First-principles data

1. antipolar orthorhombic (Pbca) ZrO2 with Ga on 12.5% of the cation sites and compensating vacancies on 3.12% of the O sites, stress-free, one quasi-random Zr28Ga4O62 cell: r2SCAN+rVV10 mean q_B(Ga) 2.01 e, mean q_B(Zr) 2.68 e, mean q_B(O) -1.34 e
2. bare InP(110), reaction As (adatom) + P (top layer) → As (top layer) + P (adatom) (incorporation of an adatom), A_cell = 1.47 nm²: r2SCAN+rVV10 (remark: charges from the smooth valence density) Bader charge of the As atom (as an adatom) -0.21 e, Bader charge of the As atom (in the top layer) -0.60 e
3. the gas-phase dissociative ionization e⁻ + Al(NEt2)2 → Al(NEt2)⁺ + NEt2 + 2 e⁻: B2GP-PLYP-D3(BJ)//ωB97X-D3(BJ) (remark: not checked against measurements) thermochemical threshold at 0 K 9.55 eV
4. the reaction CH3C(C)CHC(CH3)CHO* → CH3C(C)CHC(CH3)CO* + H* on Ru(0001): r2SCAN+rVV10//rev-vdW-DF2 (remark: the same calculation in rev-vdW-DF2 missed its lab check) E_TS − E_IS, with the adsorbed reactant as initial state 0.10 eV
5. α-Al2O3 (R-3c), Sr on Al's site: r2SCAN with HSE06 band edges + a polaron self-interaction correction (remark: such peaks were too low in GaN; this method missed its lab check on levels) free-to-bound emission peak (radiative electron capture, initial q = 0) 4.42 eV
6. amorphous Ga-Zn oxide (Ga:Zn = 1:5), O atom (bonded to 4 Zn; 3.25 Å from the defect) at an O vacancy (charge 0; the missing O was bonded to 4 Zn; nearest metals Zn at 1.6 Å, Zn at 1.7 Å, Zn at 1.7 Å, Zn at 1.9 Å and Zn at 3.7 Å): HSE06 on r2SCAN geometries (remark: such values missed their lab check; a learned potential made the glass) ¹⁷O C_Q 4.82 MHz
7. gas-phase reaction SiHMe(OEt)2 → SiH(OEt)2 + Me: a collision-limit estimate on ωB97M-V//PBE0-D3(BJ) (remark: not checked against measurements) log10(k∞,max/s⁻¹) at 200 °C -25.9, log10(k∞,max/s⁻¹) at 300 °C -18.1, log10(k∞,max/s⁻¹) at 400 °C -12.6
8. beta-trisilicon tetranitride (P63/m), pair made of a carbon dopant on a nitrogen site and a phosphorus dopant on a silicon site, charge +1, spin 1/2, on the N site with 3 Si at a mean 1.73 Å, about Cs symmetry, nucleus: C with 1 P at 1.74 Å and 2 Si at 1.84 to 1.85 Å, part of the defect and with the most spin: r2SCAN on HSE06 geometries (remark: in a test radical the isotropic part was over 25% off the all-electron value) isotropic ¹³C hyperfine coupling constant 115 MHz, dipolar part of the ¹³C hyperfine interaction, (A∥ − A_iso)/2 66.2 MHz
9. Mo native oxide, modeled as a-MoO3 with 4.1 OH/nm², reaction O-[C3H9Si]* + HfCl4 → O-HfCl3* + [C3H9Si]Cl at a full inhibitor layer of (dimethylamino)trimethylsilane (bound by SiMe3(NMe2) + H* → SiC3H9* + C2H7N; 2.7 per nm²), 1.46 nm² periodic slab, gas held at 10 Pa: transition-state theory on HSE06-D3(BJ)//r2SCAN+rVV10 (remark: not checked against measurements; an unconfirmed saddle; one patch of a glass that a learned potential made; with estimated vibrations) log10 k_fwd (k_fwd in s⁻¹, adsorbed reactant) at 250 °C -3.2
10. gas-phase reaction Hf(OMe)4 + H2O → Hf(OH)(OMe)3 + MeOH: transition-state theory on PBE0-D3(BJ) (remark: not checked against measurements; the saddle lies below the separated products; the reactants first form a complex; the barrier from the reactants' complex may be much higher) log10 of the rate per molecule in s⁻¹ at a co-reactant partial pressure of 100 Pa and 200 °C 4.0, log10 of the rate per molecule in s⁻¹ at a co-reactant partial pressure of 100 Pa and 300 °C 3.9, log10 of the rate per molecule in s⁻¹ at a co-reactant partial pressure of 100 Pa and 400 °C 3.9
11. amorphous InGaO_x (In/Ga = 3/1), In atom (bonded to 4 O; 2.60 Å from the defect) at interstitial H (charge -1; as a hydroxyl; nearest metals In at 2.6 Å, In at 2.8 Å, In at 2.8 Å, In at 2.9 Å and Ga at 3.0 Å): r²SCAN (remark: not checked against measurements; a learned potential made the glass; the structure isn't a minimum in HSE06; it may ionize in a larger cell; metals trap two of the electrons, and in HSE06 such forms are almost never as stable as charge +1; includes a lasting rearrangement of the glass; without the cell's charged background, about 0.2 eV higher per unit of positive charge; with the core hole its sign may differ) initial-state In 1s core-level binding energy shift relative to the In average in the defect-free film 0.62 eV, initial-state ΔBE(In 1s) vs. the same atom without the defect 0.08 eV
12. the reaction (Cp)* → cyclo[CCHCHCHCH]* + H* on Hf/N-terminated HfN(100): RPBE//rev-vdW-DF2 (remark: the program warned about an electronic state) E_TS − E_IS, with the adsorbed reactant as initial state 1.57 eV
13. Σ5 (210)[001] symmetric tilt CSL boundary in L1₂ Al3Sc with Al substituted by Ag, on an Al site at a distance of 2.9 Å from the grain boundary plane, 1 solute atom per 1.12 nm² of boundary: r²SCAN (remark: not checked against measurements) solute segregation energy, referenced to a substitutional site in bulk Al3Sc (negative values favour segregation) -0.19 eV
14. amorphous InZnO_x (In/Zn = 1/5), O atom (bonded to 4 Zn; 2.71 Å from the defect) at interstitial H (charge +1; as a hydroxyl; nearest metals Zn at 2.4 Å, Zn at 2.5 Å, Zn at 2.5 Å, Zn at 2.6 Å and Zn at 2.7 Å): r²SCAN (remark: such values missed their lab check; a learned potential made the glass; includes a lasting rearrangement of the glass) ¹⁷O C_Q 2.26 MHz, asymmetry parameter η of the electric field gradient tensor 0.82
15. the first transition state in the aqueous cleavage of the Ge-Si bond of Ge(SiH3)(OH)2-SiH3 (a cluster model of SiGe) by HCl, 3 further explicit waters, etchant at 1 mol/L, its parts already together, direct path with no adduct; at this point: Ge-Cl forms and Ge-Si breaks: ωB97M-V/SMD//B3LYP-D4 Ge-Si WBO (bond to leaving group) 0.08, q_IAO(central Ge) 1.11 e, IAO charge on the leaving Si -0.26 e, Wiberg index of the developing Ge···Cl bond 0.84
16. wurtzite AlN with Mg on 4.17% of the cation sites and Ta on 2.08% of the cation sites, stress-free, one quasi-random Al45Mg2TaN48 cell, lowest unconstrained path found for polarization reversal in 48 formula units: HSE06 on r2SCAN+rVV10 geometries theoretical band-gap energy (at the transition state) 4.1 eV